Simulation summary

Within rev-vdW-DF2, ZrSnPt2S2Se6 (Pm) (1/1 superlattice) is found to have a direction-averaged hole mass mh (harmonic mean) of 0.427 m₀. Y2AlSn2 (Immm) was studied in HSE06, where its calculated energy band gap equals 0.00 eV. Ca4Zn2Al (R-3m) was studied in r2SCAN, where its volume equals 27.9 Å^3/atom. Sc4BC (Imma) (1 + 1 superlattice) was studied in PET-MAD-S 1.6 (machine-learned potential), where its θD from the mean sound velocity equals 449.7 K. An ultrathin sheet of ZrSeHI (two monolayers stacked with a 180° twist, selenium above hydrogen) was studied in HSEsol, where its calculated energy band gap equals 0.92 eV. Within r2SCAN, C49 TiSi2 (Cmcm) is found to have a density of states within about 0.4 eV of the Fermi energy of 0.264 states/eV per atom. CsMnBr3 (P63/mmc) was studied in r2SCAN (remark: not the ground state), where its heat of formation equals -1.74 eV per atom. Nb2Co3Si Laves phase was studied in r2SCAN, where its calculated energy band gap equals 0.00 eV. Y3PSb2 (I4/mmm) was studied in PET-OMAD-S (machine-learned potential), where its C44 equals 27.25 GPa, its Poisson's ratio νH in the Hill approximation equals 0.251, its aggregate compressional wave velocity VP equals 4.670 km/s, its aggregate shear-wave velocity VS equals 2.692 km/s and its θD from the mean sound velocity equals 299.0 K. MoCoRhAl3 (Pmma) (2/2 superlattice) was studied in PBEsol, where its heat of formation equals -0.55 eV per atom. TiNbFe3Pt3 (Pmm2) (1/1 superlattice) was studied in MACE-MPA-0 (machine-learned potential), where its volume equals 14.2 Å^3/atom. Within LDA, hexagonal Cr2N is found to have a density of states within about 0.4 eV of the Fermi energy of 1.018 states/eV per atom. Ba2Co3Rh3Pb4 (P6/mmm) (1/1 superlattice) was studied in PBEsol, where its volume equals 20.6 Å^3/atom. Within r²SCAN+D4, an ultrathin sheet of Po2Bi2S (two monolayers in the same orientation, polonium above polonium) is found to have an ionisation energy of 4.97 eV. Within PBEsol, Nb2Mo4Co3Ru3 (Pmm2) (2/2 superlattice) is found to have a volume of 13.9 Å^3/atom. Within r2SCAN, Sc2InAlN4 (Pm) is found to have a threshold energy for strong absorption (10 per micrometer) of 3.756 eV, a spectral reflectance at 589 nm of 19.61 %, a n at 589 nm of 2.589, an extinction coefficient k at 589 nm of 0.000, a n at 193 nm of 2.315 and an extinction coefficient k at 193 nm of 1.799.